DFT results

m-HfO2(010) with TiN(001) top and bottom electrodes and 7.5 additional O atoms per nm², model's 44 Hf atoms bonded to seven O in the monoclinic HfO2(010) in a stack / PBEsol on r2SCAN geometries (remark: atoms' shifts narrowly missed their lab check; one small model of the interface; the shift's zero is unsure by a few tenths of an eV; the frozen core made Hf's shifts 21% too large in test molecules) / mean Hf 4f binding energy shift in the initial-state approximation with respect to the average line position in monoclinic HfO2(010) at 3 to 5.5 Å from the metal: 0.09 eV / Hf 4f ΔBE (initial state, minimum, ref. mean BE in m-HfO2(010) at 3–5.5 Å from the metal): -0.33 eV / max. initial-state Hf 4f BE shift vs. the mean line in m-HfO2(010) 3–5.5 Å from the metal: 0.21 eV